First-principles data

Compound; Space group; Theory; Result
NaInSe2; C2; PBEsol on HSE06 bands+SOC; electron mobility averaged over all directions at room temperature 247.2 cm²/Vs
MgZn5CdO7; Cm; DFT (PBEsol); ΔEf -1.56 eV atom⁻¹